BaLiP in P63/mmc, No. 194 was studied in r2SCAN + spin-orbit coupling, where its intrinsic electrical conductivity in the a direction divided by the relaxation time at 600 K equals 2.2e-05 ×10¹⁸ per Ω m s and its intrinsic electrical conductivity in the c direction divided by the relaxation time at 600 K equals 1.8e-05 ×10¹⁸ per Ω m s. LaSe2 (lanthanum diselenide) in P21/c, No. 14 was studied in HSE06 + spin-orbit coupling, where its smallest eigenvalue of the σ/τ tensor at zero doping and 300 K equals 2.6e-06 ×10¹⁸ per Ω m s.